| Crystal | Case | Functional | Remark | Result |
|---|---|---|---|---|
| adsorbate-free Ru(0001) surface | ordered monolayer of the thiol C11H24S (R-SH → RS* + ½ H2, R = undecyl), surface density 4.54 molecules per nm², 2 in each cell | BEEF-vdW on rev-vdW-DF2 geometries | this kind of calculation missed its lab check; such changes were mostly too negative | Φ_coated − Φ_uncoated -2.12 eV |
| hydroxylated α-Al2O3(0001), with 15.3 bridging OH per nm² | ordered monolayer of the aminosilane C16H21NSi (O-H* + R-SiMe2(NMe2) → O-SiMe2R* + HNMe2, R = biphenyl-4-yl), 3.41 molecules per nm², 2 per cell | rev-vdW-DF2 | this kind of calculation missed its lab check; such changes were mostly too negative; includes a rearrangement of the surface | work function change upon coating (vacuum level shift, no band bending) 0.71 eV |